Calculated properties

## C₄₀H₂₄CuN₆O₆ (P-1)
r2SCAN+rVV10 results
occupation n_2p per C atom: 2.8
band center ε_2p − E_VBM of occupied C states: -5.14 eV
occupation n_2p per O atom: 4.5
band center ε_2p − E_VBM of occupied O states: -3.11 eV

## Ba₃Pd₈In (R3m)
DFT-r2SCAN results
occupation n_5p per Ba atom: 5.9
barium 5p band centre (filled states only, Fermi level at zero): -13.28 eV
occupation n_4d per Pd atom: 9.5
palladium 4d band centre (filled states only, Fermi level at zero): -2.34 eV
occupation n_5s per In atom: 1.6
indium 5s band centre (filled states only, Fermi level at zero): -4.63 eV

## AgGaP₂Se₆ (P-31c)
r2SCAN+rVV10 results
occupation n_4d per Ag atom: 9.9
band center ε_4d − E_VBM of occupied Ag states: -3.15 eV
occupation n_4s per Ga atom: 1.1
band center ε_4s − E_VBM of occupied Ga states: -7.09 eV
occupation n_4p per Ga atom: 1.8
occupation n_3p per P atom: 3.1

## Pd₅CuBi₂ (Pmma)
DFT-r2SCAN results
occupation n_4d per Pd atom: 9.4
palladium 4d band centre (filled states only, Fermi level at zero): -2.77 eV
occupation n_3d per Cu atom: 9.8
copper 3d band centre (filled states only, Fermi level at zero): -2.49 eV
occupation n_6s per Bi atom: 1.8
bismuth 6s band centre (filled states only, Fermi level at zero): -11.17 eV

## Mg₂HfPd₈ (C2/m)
DFT-r2SCAN results
occupation n_5d per Hf atom: 2.6
hafnium 5d band centre (filled states only, Fermi level at zero): -3.36 eV
occupation n_4d per Pd atom: 9.4
palladium 4d band centre (filled states only, Fermi level at zero): -2.92 eV

## La₂Mg₃Ni₂In (Cm)
DFT-r2SCAN results
occupation n_5s per In atom: 1.3
indium 5s band centre (filled states only, Fermi level at zero): -5.87 eV
occupation n_5p per In atom: 2.7
indium 5p band centre (filled states only, Fermi level at zero): -2.16 eV

## La₂Ga₃Ge₂ (C2/m)
DFT-r2SCAN results
occupation n_4p per Ga atom: 2.0
gallium 4p band centre (filled states only, Fermi level at zero): -3.69 eV
occupation n_4s per Ge atom: 1.3
germanium 4s band centre (filled states only, Fermi level at zero): -8.51 eV
occupation n_4p per Ge atom: 2.7
germanium 4p band centre (filled states only, Fermi level at zero): -2.74 eV

## Mg8NiRh2 (C2/m)
DFT-r2SCAN results
occupation n_3d per Ni atom: 9.1
nickel 3d band centre (filled states only, Fermi level at zero): -1.37 eV
occupation n_4d per Rh atom: 9.0
rhodium 4d band centre (filled states only, Fermi level at zero): -2.13 eV

## MgVRh (P4/nmm)
DFT-r2SCAN results
occupation n_3d per V atom: 3.9
vanadium 3d band centre (filled states only, Fermi level at zero): -2.40 eV
occupation n_4d per Rh atom: 8.5
rhodium 4d band centre (filled states only, Fermi level at zero): -3.39 eV

## BaIr₂GaB (I4mm)
DFT-r2SCAN results
occupation n_5p per Ba atom: 5.9
barium 5p band centre (filled states only, Fermi level at zero): -13.62 eV
occupation n_5d per Ir atom: 8.0
iridium 5d band centre (filled states only, Fermi level at zero): -2.99 eV
occupation n_4s per Ga atom: 1.4
gallium 4s band centre (filled states only, Fermi level at zero): -6.28 eV

## AlSnSe (R-3m)
r2SCAN+rVV10 results
occupation n_3p per Al atom: 1.6
occupation n_5s per Sn atom: 1.3
tin 5s band centre (filled states only, Fermi level at zero): -8.41 eV
occupation n_5p per Sn atom: 2.8
tin 5p band centre (filled states only, Fermi level at zero): -3.50 eV
occupation n_4p per Se atom: 4.5

## Tl₂HgSnSe₄ (I-42m)
r2SCAN+rVV10 results
occupation n_6s per Tl atom: 1.9
band center ε_6s − E_VBM of occupied Tl states: -4.72 eV
occupation n_6p per Tl atom: 1.0
occupation n_5d per Hg atom: 10
band center ε_5d − E_VBM of occupied Hg states: -6.82 eV
occupation n_5s per Sn atom: 1.3